Calculated properties

| compound | case | functional | remark | result |
|---|---|---|---|---|
| Ge–O bond cleavage in Ge(OH)3-OSiH3 (a cluster model of SiGe oxide) by H3PO4 in aqueous solution | with 2 extra explicit water molecules and 1 M etchant, via an associative route | ωB97M-V/SMD//B3LYP-D4 | this method missed its lab check | free energy of the pre-reaction complex with respect to the isolated reactants at 25 °C 19.2 kJ/mol; activation free energy from the separated reactants to the first transition state (Ge–O bond formation) at 25 °C 21.4 kJ/mol; ΔG of the first intermediate (adduct) vs. separated reactants at 25 °C 10.7 kJ/mol; ΔG(separated reactants → adduct Int2) at 25 °C 37.8 kJ/mol; free energy of the third transition state (Ge-O bond breaking) with respect to the isolated reactants at 25 °C 39.7 kJ/mol; G_rel of the product complex (25 °C, reference: infinitely separated reactants) 15.9 kJ/mol |
| aqueous cleavage of the Si-O bond of Si(OH)3-OC(O)CH3 (a cluster model of deposited SiO2) by acid hydrolysis with H3O⁺ | with 3 extra explicit water molecules and 1 M etchant, via an associative route | PBE0-D3(BJ)/SMD//B3LYP-D4 | this method missed its lab check; probably too high, as the hydronium must stay beside the bond | free energy of the pre-reaction complex with respect to the isolated reactants at 25 °C 20.9 kJ/mol; activation free energy from the separated reactants to the first transition state (Si–O bond formation) at 25 °C 60.3 kJ/mol; ΔG(separated reactants → intermediate adduct) at 25 °C 46.2 kJ/mol; free energy of the second transition state (Si–O bond breaking and hydrogen transfer) with respect to the isolated reactants at 25 °C 49.4 kJ/mol; G_rel of the product complex (25 °C, reference: infinitely separated reactants) 11.5 kJ/mol |
| aqueous cleavage of the Sn-O bond of Sn(OH)3-OGa(OH)2(H2O) (a cluster model of an oxide of In, Ga, Zn or Sn, such as IGZO or ITO) by H3PO4 | 3 additional explicit H₂O, etchant at 1 mol L⁻¹, path starting with binding of the new group at the metal center | r²SCAN-D4/SMD//B3LYP-D4 | this method missed its lab check; includes the metal's uptake of water; the metal may hold too few waters; forms with a further bridge, which can be much lower, were left out | free energy of the pre-reaction complex with respect to the isolated reactants at 25 °C -89.9 kJ/mol; activation free energy from the separated reactants to the first transition state (Sn–O bond formation) at 25 °C -69.2 kJ/mol; intermediate free energy referenced to the free reactants (bond not yet broken, entering group other than water bonded to the metal, 25 °C) -123.9 kJ/mol; free energy of the second transition state (Sn–O bond breaking and 2 hydrogen transfers) with respect to the isolated reactants at 25 °C -65.9 kJ/mol; G_rel of the product complex (25 °C, reference: infinitely separated reactants) -94.4 kJ/mol |
| the aqueous cleavage of the Si-Si bond of Si(SiH3)(OH)2-SiH3 (a cluster model of silicon) by HF2⁻ | 2 further explicit waters, etchant at 1 mol/L, associative path | PBE0-D3(BJ)/SMD//B3LYP-D4 | this method missed its lab check | free energy of the pre-reaction complex with respect to the isolated reactants at 25 °C 6.0 kJ/mol; Gibbs activation energy ΔG‡ of TS1 measured from the separate reactants (2 H transfers with formation of the Si-F bond, 25 °C) 49.3 kJ/mol; ΔG of the first intermediate (adduct) vs. separated reactants at 25 °C 32.0 kJ/mol; relative Gibbs energy of TS2 (Si-Si cleavage, 25 °C, separated reactants = 0) 57.3 kJ/mol; relative free energy of the bond-cleaved second intermediate bearing a new group on its center (25 °C, sum of isolated reactants set to zero) 36.2 kJ/mol; G_rel of the product complex (25 °C, reference: infinitely separated reactants) -92.4 kJ/mol |
| the aqueous cleavage of the Si-O bond of Si(OH)3-OSi(OSiH3)3 (a cluster model of SiO2) by HF with H3O⁺ | 3 further explicit waters, etchant at 1 mol/L, its parts already together, associative path | PBE0-D3(BJ)/SMD//B3LYP-D4 | this method missed its lab check | free energy of the pre-reaction complex with respect to the isolated reactants at 25 °C 22.4 kJ/mol; activation free energy ΔG‡ from the isolated reactants to TS1 at 25 °C (H transfer with formation of the Si-F bond) 61.9 kJ/mol; ΔG of the first intermediate (adduct) vs. separated reactants at 25 °C 37.5 kJ/mol; ΔG(separated reactants → adduct Int2) at 25 °C 39.3 kJ/mol; free energy of the third transition state (Si-O bond breaking) with respect to the isolated reactants at 25 °C 44.1 kJ/mol; G_rel of the product complex (25 °C, reference: infinitely separated reactants) 25.1 kJ/mol |
| Sc–O bond cleavage by F⁻ in the scandium silicate cluster model Sc(OH)2(H2O)-OSi(OH)3 in aqueous solution | 3 additional explicit H₂O, etchant at 1 mol L⁻¹, path starting with binding of the new group at the metal center | ωB97M-V/SMD//B3LYP-D4 | this method missed its lab check; includes the metal's uptake of water; the metal may hold too few waters; forms with a further bridge, which can be much lower, were left out | free energy of the pre-reaction complex with respect to the isolated reactants at 25 °C -44.1 kJ/mol; activation free energy from the separated reactants to the first transition state (Sc–F bond formation) at 25 °C -14.0 kJ/mol; free energy of intermediate 1 (bond not yet cleaved, new ligand other than water bound to the metal) at 25 °C with respect to the separated reactants -64.0 kJ/mol; G(TS2, 2 H transfers) − G(separated reactants) at 25 °C -30.3 kJ/mol; ΔG of the second intermediate vs. separated reactants (bond intact, new ligand other than H2O on the metal, 25 °C) -34.3 kJ/mol; free energy of the third transition state (Sc-O bond breaking) with respect to the isolated reactants at 25 °C -17.3 kJ/mol |
| the aqueous cleavage of the Si-O bond of Si(OH)2F-OSiH3 (a cluster model of SiO2) by water | no further explicit waters, etchant at 1 mol/L, associative path | PBE0-D3(BJ)/SMD//B3LYP-D4 | this method missed its lab check | free energy of the pre-reaction complex with respect to the isolated reactants at 25 °C 1.7 kJ/mol; activation free energy from the separated reactants to the first transition state (Si–O bond formation) at 25 °C 43.3 kJ/mol; ΔG(separated reactants → intermediate adduct) at 25 °C 41.6 kJ/mol; free energy of the second transition state (Si–O bond breaking and hydrogen transfer) with respect to the isolated reactants at 25 °C 121.8 kJ/mol; G_rel of the product complex (25 °C, reference: infinitely separated reactants) 23.4 kJ/mol |
| the aqueous cleavage of the Si-N bond of Si(NHSiH3)(NH2)2-NH2 (a cluster model of silicon nitride) by OH⁻ with N(CH3)4⁺ | 3 further explicit waters, etchant at 1 mol/L, its parts already together, associative path | ωB97M-V/SMD//B3LYP-D4 | this method missed its lab check | free energy of the pre-reaction complex with respect to the isolated reactants at 25 °C 19.6 kJ/mol; activation free energy from the separated reactants to the first transition state (Si–O bond formation) at 25 °C 67.8 kJ/mol; ΔG of the first intermediate (adduct) vs. separated reactants at 25 °C 33.9 kJ/mol; ΔG(separated reactants → adduct Int2) at 25 °C 11.3 kJ/mol; Gibbs free energy of the third intermediate (adduct) relative to the separated reactants at 25 °C 16.6 kJ/mol; G_rel of the product complex (25 °C, reference: infinitely separated reactants) -44.2 kJ/mol |
| HF-mediated Si–N bond cleavage in the SiF3-NHSiH3 cluster model of SiN_x in water | with 6 extra explicit water molecules and 1 M etchant, via an associative route | PBE0-D3(BJ)/SMD//B3LYP-D4 | this method missed its lab check | free energy of the pre-reaction complex with respect to the isolated reactants at 25 °C 33.5 kJ/mol; activation free energy ΔG‡ from the isolated reactants to TS1 at 25 °C (H transfer with formation of the Si-F bond) 37.0 kJ/mol; ΔG of the first intermediate (adduct) vs. separated reactants at 25 °C -7.1 kJ/mol; relative free energy of the second transition structure (H transfer) at 25 °C, with the sum of the isolated reactants set to zero -1.1 kJ/mol; ΔG(separated reactants → adduct Int2) at 25 °C -15.0 kJ/mol; ΔG‡ for Si-O bond formation via TS3 measured from the separated reactants at 25 °C 8.6 kJ/mol |
| breaking of the In-As bond in a cluster model of InAs, In(OH)2(H2O)-AsH2, on reaction with HF in the aqueous phase | 2 additional explicit H₂O, etchant at 1 mol L⁻¹, path starting with binding of the new group at the metal center | ωB97M-V/C-PCM//B3LYP-D4 | this method missed its lab check; includes the metal's uptake of water; the metal may hold too few waters | free energy of the pre-reaction complex with respect to the isolated reactants at 25 °C -16.1 kJ/mol; activation free energy from the separated reactants to the first transition state (In–F bond formation) at 25 °C -1.8 kJ/mol; free energy of intermediate 1 (bond not yet cleaved, new ligand other than water bound to the metal) at 25 °C with respect to the separated reactants -38.8 kJ/mol; G(TS2, 2 H transfers) − G(separated reactants) at 25 °C 80.6 kJ/mol; ΔG of the second intermediate vs. separated reactants (bond intact, new ligand other than H2O on the metal, 25 °C) 19.7 kJ/mol; free energy of the third transition state (In-As bond breaking) with respect to the isolated reactants at 25 °C 17.6 kJ/mol |
| aqueous cleavage of the Si-H bond of Si-H at a corner of a ten-atom cage cut from silicon and capped with H, as on a (111) face (a cluster model of silicon) by NH2O⁻ | with 3 extra explicit water molecules and 1 M etchant, via an associative route | ωB97M-V/SMD//B3LYP-D4 | this method missed its lab check | free energy of the pre-reaction complex with respect to the isolated reactants at 25 °C 22.8 kJ/mol; activation free energy from the separated reactants to the first transition state (Si–O bond formation) at 25 °C 32.2 kJ/mol; ΔG of the first intermediate (adduct) vs. separated reactants at 25 °C 2.8 kJ/mol; free energy of the second transition state (Si–H bond breaking) relative to the isolated reactants at 25 °C 102.2 kJ/mol; relative free energy of the bond-cleaved second intermediate bearing a new group on its center (25 °C, sum of isolated reactants set to zero) 73.7 kJ/mol; Gibbs energy ΔG of transition state 3 (hydrogen transfer step) with respect to infinitely separated reactants at 25 °C 83.7 kJ/mol |
| the aqueous oxidation of the Ge-Si bond of GeH(OH)2-SiH3 (a cluster model of SiGe) by H2O2 with NH3 | 3 further explicit waters, etchant at 1 mol/L, its parts already together, multistep oxidation | PBE0-D3(BJ)/SMD//B3LYP-D4 | this method missed its lab check | free energy of the pre-reaction complex with respect to the isolated reactants at 25 °C 15.0 kJ/mol; activation free energy ΔG‡ from the isolated reactants to TS1 at 25 °C (H transfer with formation of the Si-O bond) 44.8 kJ/mol; free energy ΔG_int at 25 °C of the reaction intermediate prior to bond scission relative to the free reactants 38.0 kJ/mol; Gibbs energy of the second transition state relative to the separated reactants (Ge-O forms, Ge-Si breaks, O-O breaks and 2 H transfers, 25 °C) 49.1 kJ/mol; G_rel of the product complex (25 °C, reference: infinitely separated reactants) -421.9 kJ/mol |
| aqueous cleavage of the Si-C bond of Si(OH)3-CH2F (a cluster model of a low-k film, as made or after a plasma) by water | in neat water with 3 additional explicit waters, associative route | DLPNO-CCSD(T)/CBS//B3LYP-D4 plus ωB97M-V/SMD solvation | this method missed its lab check | free energy of the pre-reaction complex with respect to the isolated reactants at 25 °C 12.2 kJ/mol; ΔG(separated reactants → intermediate adduct) at 25 °C 92.8 kJ/mol; second transition-state free energy at 25 °C for silicon–carbon bond cleavage with 2 hydrogen transfers, referenced to infinitely separated reactants 189.0 kJ/mol; G_rel of the product complex (25 °C, reference: infinitely separated reactants) -98.3 kJ/mol |
| aqueous cleavage of the Si-O bond of Si(SiH3)3-OH (a cluster model of silicon) by OH⁻ | with 3 extra explicit water molecules and 1 M etchant, via an associative route | ωB97M-V/C-PCM//B3LYP-D4 | this method missed its lab check | free energy of the pre-reaction complex with respect to the isolated reactants at 25 °C -22.3 kJ/mol; activation free energy ΔG‡ from the isolated reactants to TS1 at 25 °C (H transfer with formation of the Si-O bond) 31.3 kJ/mol; ΔG(separated reactants → intermediate adduct) at 25 °C 4.8 kJ/mol; free energy of the second transition state (Si–O bond breaking) relative to the isolated reactants at 25 °C 31.6 kJ/mol; G_rel of the product complex (25 °C, reference: infinitely separated reactants) -18.9 kJ/mol |
| the aqueous cleavage of the Si-O bond of Si(OH)F2-OH by HO2⁻ (keeping its O-O bond) | 3 further explicit waters, etchant at 1 mol/L, associative path | PBE0-D3(BJ)/SMD//B3LYP-D4 | this method missed its lab check | free energy of the pre-reaction complex with respect to the isolated reactants at 25 °C -38.5 kJ/mol; activation free energy from the separated reactants to the first transition state (Si–O bond formation) at 25 °C 8.0 kJ/mol; ΔG(separated reactants → intermediate adduct) at 25 °C -32.7 kJ/mol; free energy of the second transition state (Si–O bond breaking and hydrogen transfer) with respect to the isolated reactants at 25 °C 38.0 kJ/mol; G_rel of the product complex (25 °C, reference: infinitely separated reactants) -12.6 kJ/mol |
| OH⁻ attack on a Cd(OH)(H2O)2-TeH cluster representing CdTe with Cd–Te bond rupture in aqueous medium | 3 extra explicit H2O, [etchant] = 1 M, hydrolysis pathway | PBE0-D3(BJ)/SMD//B3LYP-D4 | this method missed its lab check; a structure keeps a stray imaginary mode; includes the metal's uptake of water; the metal may hold too few waters | free energy of the pre-reaction complex with respect to the isolated reactants at 25 °C -21.1 kJ/mol; Gibbs energy of the activated complex for cadmium–tellurium bond rupture minus that of the isolated reactants at 25 °C 37.3 kJ/mol; G_rel of the product complex (25 °C, reference: infinitely separated reactants) 31.7 kJ/mol |
| Si–Si bond oxidation by H2O2 in the presence of NH3 in water (SiH2F-SiH3 cluster model of Si) | 3 extra waters included explicitly, relative to the preassociated etchant at 1 M, multistep oxidation path | ωB97M-V/C-PCM//B3LYP-D4 | this method missed its lab check | free energy of the pre-reaction complex with respect to the isolated reactants at 25 °C 21.0 kJ/mol; Gibbs activation energy ΔG‡ of TS1 measured from the separate reactants (2 H transfers with formation of the Si-O bond, 25 °C) 34.9 kJ/mol; ΔG(separated reactants → intermediate adduct) at 25 °C 4.2 kJ/mol; ΔG‡ of TS2 for Si–O formation with Si–Si cleavage, O–O cleavage and H transfer at 25 °C, measured from the separated reactants 39.9 kJ/mol; G_rel of the product complex (25 °C, reference: infinitely separated reactants) -527.4 kJ/mol |
| hydrolysis of the Zr–O bond in the ZrO2 cluster model Zr(OH)3-OZr(OH)3 by H2O in aqueous solution | hydrolytic cleavage in neat water with 3 additional explicit waters | ωB97M-V/SMD//B3LYP-D4 | this method missed its lab check; includes the metal's uptake of water; the metal may hold too few waters; forms with a further bridge, which can be much lower, were left out | free energy of the pre-reaction complex with respect to the isolated reactants at 25 °C -88.5 kJ/mol; Gibbs energy of the activated complex for zirconium–oxygen bond rupture minus that of the isolated reactants at 25 °C -35.6 kJ/mol; G_rel of the product complex (25 °C, reference: infinitely separated reactants) -45.8 kJ/mol |
| reaction of OH⁻ with SiF3-CH2NH2 in water that breaks the Si-C bond (cluster model of an as-made or post-plasma low-k film) | with 3 extra explicit water molecules and 1 M etchant, via an associative route | ωB97M-V/C-PCM//B3LYP-D4 | this method missed its lab check | free energy of the pre-reaction complex with respect to the isolated reactants at 25 °C 37.1 kJ/mol; activation free energy ΔG‡ from the isolated reactants to TS1 at 25 °C (H transfer with formation of the Si-O bond) 44.0 kJ/mol; ΔG of the first intermediate (adduct) vs. separated reactants at 25 °C -72.2 kJ/mol; ΔG(separated reactants → TS2) for Si–O bond formation with transfer of H at 25 °C -21.1 kJ/mol; ΔG(separated reactants → adduct Int2) at 25 °C -58.5 kJ/mol; ΔG of TS3 relative to separated reactants (Si–C bond breaking, H transfer, 25 °C) 42.3 kJ/mol |
| the aqueous cleavage of the Sn-N bond of Sn(OH)3-NHSn(OH)3 (a cluster model of the oxidised surface of a nitride of Sn) by water | 3 further explicit waters, in pure water, hydrolysis | LC-ωPBE-D3(BJ)/SMD//B3LYP-D4 | this method missed its lab check; includes the metal's uptake of water; the metal may hold too few waters; forms with a further bridge, which can be much lower, were left out | free energy of the pre-reaction complex with respect to the isolated reactants at 25 °C -103.6 kJ/mol; G_rel of the product complex (25 °C, reference: infinitely separated reactants) -109.1 kJ/mol |
| breaking of the Si-N bond in a cluster model of SiCN, SiF3-N(CH3)2, on reaction with H3PO4 in the aqueous phase | with 3 extra explicit water molecules and 1 M etchant, via an associative route | LC-ωPBE-D3(BJ)/SMD//B3LYP-D4 | this method missed its lab check | free energy of the pre-reaction complex with respect to the isolated reactants at 25 °C 31.2 kJ/mol; Gibbs activation energy ΔG‡ of TS1 measured from the separate reactants (4 H transfers with formation of the Si-O bond, 25 °C) 36.8 kJ/mol; ΔG of the first intermediate (adduct) vs. separated reactants at 25 °C -53.2 kJ/mol; ΔG_TS2 relative to the free reactants (Si-O bond forming, T = 25 °C) -27.2 kJ/mol; ΔG(separated reactants → adduct Int2) at 25 °C -66.4 kJ/mol; Gibbs free energy of the third intermediate (adduct) relative to the separated reactants at 25 °C -62.5 kJ/mol |
| aqueous oxidation of the Si-Si bond of Si(NH2)3-SiH3 (a cluster model of silicon-rich nitride) by H2O2 | 3 additional explicit water molecules, 1 M etchant, stepwise oxidation | LC-ωPBE-D3(BJ)/SMD//B3LYP-D4 | this method missed its lab check | free energy of the pre-reaction complex with respect to the isolated reactants at 25 °C 11.3 kJ/mol; activation free energy from the separated reactants to the first transition state (Si–O bond formation) at 25 °C 48.3 kJ/mol; ΔG(separated reactants → intermediate adduct) at 25 °C -7.3 kJ/mol; Gibbs energy at 25 °C of the 2nd TS (forming bond Si–O, breaking bonds Si–Si and O–O) minus that of the separated reactants 55.6 kJ/mol; G_rel of the product complex (25 °C, reference: infinitely separated reactants) -574.5 kJ/mol |
| breaking of the Ga-O bond in a cluster model of Ga2O3, GaCl2(H2O)-OGa(OH)2(H2O), on reaction with H3PO4 in the aqueous phase | 3 additional explicit H₂O, etchant at 1 mol L⁻¹, path starting with binding of the new group at the metal center | PBE0-D3(BJ)/SMD//B3LYP-D4 | this method missed its lab check; includes the metal's uptake of water; the metal may hold too few waters; forms with a further bridge, which can be much lower, were left out | free energy of the pre-reaction complex with respect to the isolated reactants at 25 °C -8.7 kJ/mol; activation free energy from the separated reactants to the first transition state (Ga–O bond formation) at 25 °C 9.3 kJ/mol; free energy of the second transition state (Ga–O bond breaking) relative to the isolated reactants at 25 °C -1.4 kJ/mol; G_rel of the product complex (25 °C, reference: infinitely separated reactants) -29.3 kJ/mol |
| aqueous cleavage of the Ge-O bond of Ge(GeH3)(OH)2-OGeH3 (a cluster model of germanium's native oxide) by F⁻ | with 3 extra explicit water molecules and 1 M etchant, via an associative route | LC-ωPBE-D3(BJ)/SMD//B3LYP-D4 | this method missed its lab check | free energy of the pre-reaction complex with respect to the isolated reactants at 25 °C 32.4 kJ/mol; activation free energy from the separated reactants to the first transition state (Ge–F bond formation) at 25 °C 50.7 kJ/mol; ΔG(separated reactants → intermediate adduct) at 25 °C 38.8 kJ/mol; free energy of the second transition state (Ge–O bond breaking) relative to the isolated reactants at 25 °C 83.6 kJ/mol; G_rel of the product complex (25 °C, reference: infinitely separated reactants) 43.0 kJ/mol |